Calculations on BaAg₂SbTe₄ in I222 with r2SCAN+rVV10 yield a plasma frequency ωp of 1.98 eV, a Fermi-surface rms average of vF of 3.10 ×10⁵ m/s, a resistivity–mean free path product (ρλ) of 42.4 ×10⁻¹⁶ Ω m², a lowest Drude plasma frequency of 1.62 eV, a plasma frequency along the direction where it is highest of 2.17 eV and an electrical resistivity times electron mean free path (ρ·λ) for transport along the best axis of 38.4 ×10⁻¹⁶ Ω m².